compound  case  method  remark  thermodynamic charge transition level ε(+3/+1) referenced to the In0.5Ga0.5As valence band maximum [eV]  thermodynamic transition level (+3/+1), energy below the conduction band edge of In0.5Ga0.5As [eV]  thermodynamic charge-state transition energy (+3/+1) measured from the valence band top of amorphous Al2O3 [eV]  energy from the +3/+1 transition level up to the amorphous Al2O3 CBM [eV]  thermodynamic charge transition level ε(+1/-2) referenced to the In0.5Ga0.5As valence band maximum [eV]  thermodynamic transition level (+1/-2), energy below the conduction band edge of In0.5Ga0.5As [eV]
near-interface In vacancy in Al2O3/In0.5Ga0.5As(110)  7.0 Å into the In0.5Ga0.5As from interface 2, the lower (110) face of In0.5Ga0.5As against Al2O3, at a site bonded to 4 As  HSE06  one site in one model; the defect moves or rebonds away from this site; this method missed its lab check  0.05  0.47  3.40  2.04  0.47  0.05